formula  space group  system  method  remark  result
amorphous In-Ga oxide (In:Ga = 1:1)  -  In atom (bonded to 6 O at 2.12 to 2.32 Å), defect-free, quenched sample 8  LAK on r2SCAN geometries  such values missed their lab check, which had only other elements; a learned potential made the glass  quadrupole coupling C_Q of ¹¹⁵In 186 MHz
monoclinic HfO2  P21/c, #14  Nb dopant on a Hf site next to a Si dopant on a Hf site, charge 0, spin 1/2, about C1 symmetry, nucleus: Hf with 7 O at 2.06 to 2.24 Å, 3.42 Å from the atom with the most spin  r2SCAN on HSE06 geometries  -  net spin on the atom (in its Voronoi cell) 0.007 electrons
zinc-blende CdS  F-43m  Pd on Cd's site  r2SCAN with HSE06 band edges  -  highest stable charge 1 e; lowest stable charge -1 e
Al/Ta co-doped tetragonal HfO2 (P42/nmc) with 6.25% Al and 6.25% Ta on the cation sites  -  epitaxially strained to the (001) plane of the polar phase at 0% biaxial strain, in its own lowest-energy orientation, single Hf28Al2Ta2O64 SQS  DFT-PBEsol  the same calculation in r2SCAN+rVV10 missed its lab check; the tetragonal cell is distorted, and is tetragonal only on average  energy relative to the polar Pca21 film 29.6 meV per formula unit
non-crystalline InGaZnO4 formed by cooling at 3 kelvin per picosecond  -  In atom (bonded to 6 O; 3.51 Å from the defect) at an O vacancy with one H 3.4 Å away (charge -1; as H on metal; the missing O was bonded to 2 Ga and 2 Zn; the metals nearest to the vacant site are Zn at 1.3 Å, Zn at 1.6 Å, Ga at 2.3 Å, In at 2.8 Å and Ga at 3.2 Å)  HSE06 on r2SCAN geometries  such values missed their lab check, which had only other elements; a learned potential made the glass; it may ionize in a larger cell; metals trap two of the electrons, and in HSE06 such forms are almost never as stable as charge +1  quadrupole coupling C_Q of ¹¹⁵In -240 MHz
one In atom on free-standing monolayer h-BN with a single B vacancy, at 4% biaxial tension  -  where it lands, in a periodic sheet of 71 atoms  HSE06+rVV10 on r2SCAN+rVV10 geometries  -  highest filled level relative to the vacuum (on the atom's side) -6.36 eV; lowest empty level relative to the vacuum (on the atom's side) -2.97 eV
an O vacancy in amorphous In-Sn-Zn oxide (In:Sn:Zn = 1:1:1)  -  mean over sites  HISS + transition-state theory with r2SCAN prefactors  a learned potential made the glass; not checked against measurements; only 9 of 24 sites gave a value; in r2SCAN it would probably ionise first at most sites; a larger cell would probably lower r2SCAN's barrier at most sites  log10 of the lowest-barrier hop's rate per second (charge 0, the vacancy moves, at 100 °C) -11.0; log10 of the lowest-barrier hop's rate per second (charge 0, the vacancy moves, at 250 °C) -3.9; log10 of the lowest-barrier hop's rate per second (charge 0, the vacancy moves, at 400 °C) 0.1
Rh(100) + 13.9 H/nm² (adsorbed on the bare surface)  -  reaction H(g) → H(surface), surface unit cell of 1.15 nm²  r2SCAN+rVV10  this method missed its lab check; its electronic state is in doubt; r2SCAN+rVV10's magnetism here may be an artefact  mean reaction energy (from zero up to this coverage) -2.95 eV
CF2/SrO-terminated tetragonal SrTiO3(001) (clean)  -  undissociated, 0.83 molecules/nm²  r2SCAN+rVV10  partly dissociated, with a bond stretched by over 18%; the real surface's reconstruction is left out; at best metastable, as a reacted form is lower in r2SCAN+rVV10  shortest bond from adsorbate C to surface Sr 2.73 Å; shortest bond from adsorbate F to surface Sr 2.60 Å; shortest bond from adsorbate C to surface O 1.31 Å; largest change in C-F bond length on adsorption 0.267 Å
reaction Ir(cod)(Cp)* → Ir(Cp)* + cod* on Ir(100)  -  cod: 1,5-cyclooctadiene  harmonic transition-state theory on RPBE//rev-vdW-DF2  only an estimate, as no saddle converged  log10 of the forward rate constant in s⁻¹ (200 °C) -26.4; log10 of the forward rate constant in s⁻¹ (300 °C) -19.6; log10 of the forward rate constant in s⁻¹ (400 °C) -14.8; log10 of the backward rate constant in s⁻¹ (300 °C, per site at unit coverages) -42.2; log10 of the reaction probability per collision from the gas (300 °C) -36.8
Ge(110), with one H on each top Ge atom  -  etch step (*Ge)(*GeH)2GeH + Br2(g) → (*GeH)2GeHBr + *GeBr (Br2 breaking the Ge-Ge back bond), 1.36 nm² cell  r2SCAN+rVV10  its k-points omit Γ, so the gap may be too wide  highest occupied level of the slab (before the step, relative to vacuum) -4.97 eV; lowest unoccupied level of the slab (before the step, relative to vacuum) -2.84 eV; highest occupied level of the slab (after the step, with any gaseous product gone, relative to vacuum) -5.47 eV; lowest unoccupied level of the slab (after the step, with any gaseous product gone, relative to vacuum) -3.54 eV
α-cristobalite SiO2(101) surface with 4.9 single silanol groups per nm²  -  band of the O-H stretch of OH bonded to Zn (one mode per cell) at the reacting site before the step Zn-O-H* + HfCl4 → Zn-O-HfCl3* + HCl (earlier: ZnMe2 binds at O-H and loses Me as CH4, then H2O replaces the grafted group's Me with OH, releasing CH4), 1.6 nm² supercell  r2SCAN+rVV10  -  mean length of the stretching bonds 0.960 Å; Cartesian force constant between the bond's two atoms (along the bond) 50.6 eV/Å²